| crystal | symmetry | case | functional | remark | site spin magnetisation (Voronoi-cell integration) [electrons] |
|---|---|---|---|---|---|
| baddeleyite-type HfO$_{2}$ | - | lanthanum–niobium complex (La$_{\mathrm{Hf}}$–Nb$_{\mathrm{Hf}}$), charge +2, spin 1, about C1 symmetry, nucleus: Nb with 7 O at 1.87 to 2.27 Å, part of the defect, 7.77 Å from the atom with the most spin | DFT-HSE06 | - | 0.000 |
| 3C-SiC | F-43m | Mo on Si's site, 3C polytype, charge +1, spin 1/2, about D2d symmetry, nucleus: Si with 4 C at 1.87 to 1.90 Å, 3.13 Å from the atom with the most spin, mean of 8 alike | DD-PBE0 on HSE06 geometries | - | 0.015 |
| Si-I | - | selenium–hydrogen complex (Se$_{\mathrm{Si}}$–H$_{\mathrm{i}}$), charge 0, spin 1/2, about C3v symmetry, nucleus: Si with 3 Si at 2.34 to 2.35 Å and 1 Se at 2.45 Å, with the most spin, mean of 3 alike | PBEsol on HSE06 geometries | the cell is far too small for this state | 0.065 |